When GePoO4 (I41/amd) is calculated with r2SCAN meta-GGA, the mean atomic volume is 13 Å³ per atom. We ran r²SCANh on Na3Lu4YAg2O10 (R-3m) and found that its mean atomic volume is 14 Å³ per atom. When SrZr4Tc3Bi intermetallic (P4/nmm, no. 129) is calculated with r2SCAN meta-GGA, the mean atomic volume is 23 Å³ per atom. When Cu4NiMn7O16 (copper nickel manganese oxide) (C2221, no. 20) is calculated with r²SCAN+U, the mean atomic volume is 10 Å³ per atom. When ScAsS (Pnma, no. 62) is calculated with r2SCAN meta-GGA, the mean atomic volume is 20 Å³ per atom. When La2ThScNi3Cu (Pmm2, no. 25) is calculated with r2SCAN meta-GGA, the mean atomic volume is 21 Å³ per atom. When Nb2FeAl3 intermetallic (P4332, no. 212) is calculated with r2SCAN meta-GGA, the mean atomic volume is 15 Å³ per atom. When Dy12Ge2Si10O41 (C2/m, no. 12) is calculated with r2SCAN meta-GGA, the mean atomic volume is 13 Å³ per atom. We ran r²SCAN+rVV10 on InHf2GeTe2 (P-3m1, no. 164) and found that its mean atomic volume is 25 Å³ per atom. We ran r²SCAN+rVV10 on ThZrBi (C2/m) and found that its mean atomic volume is 29 Å³ per atom. We ran r²SCAN+rVV10 on Ag3SF (P1, no. 1) and found that its mean atomic volume is 16 Å³ per atom. We ran r²SCAN+U on CuMgTi2O6 (copper magnesium titanium oxide) (P-1, no. 2) and found that its mean atomic volume is 10 Å³ per atom. We ran r²SCAN+rVV10 on LiBaAgSnS4 (I-4, no. 82) and found that its mean atomic volume is 24 Å³ per atom. When LaCrSi2 (Cmcm) is calculated with r2SCAN meta-GGA, the mean atomic volume is 20 Å³ per atom. When CaReO4 (calcium rhenium oxide) (I41/a, no. 88) is calculated with r2SCAN meta-GGA, the mean atomic volume is 13 Å³ per atom. We ran r²SCAN+rVV10 on NaGeSiN3 (Cc, no. 9) and found that its mean atomic volume is 11 Å³ per atom.